{"formula": "YPt7Sn2Ge2", "sg": "No. 139", "xc": "r2SCAN", "yttrium 4d occupation number per atom": 2.3, "centroid of the occupied Y 4d PDOS (EF = 0) [eV]": -3.43, "platinum 5d occupation number per atom": 9.0, "centroid of the occupied Pt 5d PDOS (EF = 0) [eV]": -3.25, "tin 5s occupation number per atom": 1.6, "centroid of the occupied Sn 5s PDOS (EF = 0) [eV]": -6.99}
{"formula": "KCdIn6", "sg": "No. 123", "xc": "r2SCAN", "indium 5p occupation number per atom": 2.1, "centroid of the occupied In 5p PDOS (EF = 0) [eV]": -2.86}
{"formula": "Gd(IO3)3", "sg": "P21/c", "xc": "r2SCAN", "gadolinium 5d occupation number per atom": 1.1, "Gd 5d-band center vs. VBM (occupied states) [eV]": -3.26, "gadolinium 4f occupation number per atom": 7.1, "Gd 4f-band center vs. VBM (occupied states) [eV]": -2.32, "iodine 5p occupation number per atom": 2.2, "I 5p-band center vs. VBM (occupied states) [eV]": -4.88}
{"formula": "BaMoO4", "sg": "No. 11", "xc": "r2SCAN", "barium 5p occupation number per atom": 5.9, "Ba 5p-band center vs. VBM (occupied states) [eV]": -9.97, "molybdenum 4d occupation number per atom": 3.5, "Mo 4d-band center vs. VBM (occupied states) [eV]": -3.41, "oxygen 2p occupation number per atom": 4.9, "O 2p-band center vs. VBM (occupied states) [eV]": -1.72}
{"formula": "Ag2Zn2Al3", "sg": "P21/c", "xc": "r2SCAN", "silver 4d occupation number per atom": 9.8, "centroid of the occupied Ag 4d PDOS (EF = 0) [eV]": -5.62, "zinc 3d occupation number per atom": 10, "centroid of the occupied Zn 3d PDOS (EF = 0) [eV]": -8.06, "aluminum 3p occupation number per atom": 2.6, "centroid of the occupied Al 3p PDOS (EF = 0) [eV]": -4.05}
{"formula": "K2Sn(AsO4)2", "sg": "No. 147", "xc": "r2SCAN", "arsenic 4s occupation number per atom": 0.5, "As 4s-band center vs. VBM (occupied states) [eV]": -8.02, "arsenic 4p occupation number per atom": 1.2, "As 4p-band center vs. VBM (occupied states) [eV]": -4.12, "oxygen 2p occupation number per atom": 5.0, "O 2p-band center vs. VBM (occupied states) [eV]": -1.84}
{"formula": "Pt4In", "sg": "No. 87", "xc": "r2SCAN", "platinum 5d occupation number per atom": 9.0, "centroid of the occupied Pt 5d PDOS (EF = 0) [eV]": -3.11, "indium 5s occupation number per atom": 1.1, "centroid of the occupied In 5s PDOS (EF = 0) [eV]": -7.13, "indium 5p occupation number per atom": 2.2, "centroid of the occupied In 5p PDOS (EF = 0) [eV]": -4.59}
{"formula": "AgMo6Te6", "sg": "No. 12", "xc": "r²SCAN+rVV10", "silver 4d occupation number per atom": 9.9, "centroid of the occupied Ag 4d PDOS (EF = 0) [eV]": -4.31, "molybdenum 4d occupation number per atom": 5.2, "centroid of the occupied Mo 4d PDOS (EF = 0) [eV]": -2.45, "tellurium 5s occupation number per atom": 1.8, "centroid of the occupied Te 5s PDOS (EF = 0) [eV]": -11.28}
{"formula": "Sc8CoNi2", "sg": "C2/m", "xc": "r2SCAN", "scandium 3d occupation number per atom": 1.9, "centroid of the occupied Sc 3d PDOS (EF = 0) [eV]": -1.30, "cobalt 3d occupation number per atom": 7.9, "centroid of the occupied Co 3d PDOS (EF = 0) [eV]": -1.89, "nickel 3d occupation number per atom": 8.8, "centroid of the occupied Ni 3d PDOS (EF = 0) [eV]": -2.03}
{"formula": "Fe2AsP3", "sg": "No. 6", "xc": "r2SCAN", "phosphorus 3p occupation number per atom": 3.4, "P 3p-band center vs. VBM (occupied states) [eV]": -3.84}
{"formula": "Y4ZnSb", "sg": "No. 216", "xc": "r2SCAN", "yttrium 4d occupation number per atom": 2.2, "centroid of the occupied Y 4d PDOS (EF = 0) [eV]": -1.46, "zinc 3d occupation number per atom": 9.9, "centroid of the occupied Zn 3d PDOS (EF = 0) [eV]": -7.06, "antimony 5s occupation number per atom": 1.5, "centroid of the occupied Sb 5s PDOS (EF = 0) [eV]": -9.85}
{"formula": "In2Ga2Sn", "sg": "No. 12", "xc": "r2SCAN", "indium 5s occupation number per atom": 1.3, "centroid of the occupied In 5s PDOS (EF = 0) [eV]": -4.49, "indium 5p occupation number per atom": 1.5, "centroid of the occupied In 5p PDOS (EF = 0) [eV]": -3.94, "gallium 4s occupation number per atom": 1.2, "centroid of the occupied Ga 4s PDOS (EF = 0) [eV]": -5.95}